We ran r2SCAN on r2SCAN+rVV10 geometries on a t-ZrO2 (101) slab in vacuum (P42/nmc, 6 cation layers) (hkl in the 3.6 × 3.6 × 5.2 Å setting, 1×2 supercell, unpassivated, 2 La-substituted Zr sites and 1 O vacancy per 91 Å² cell, dopants in the first cation layer from the surface) (remark: not checked against measurements) and found that its dopant solution energy (source: hexagonal La2O3, sink: monoclinic ZrO2) is -1.365 eV per La and its doping-induced change in the vacuum level difference (dopant-side surface minus opposite surface) is -0.67 eV.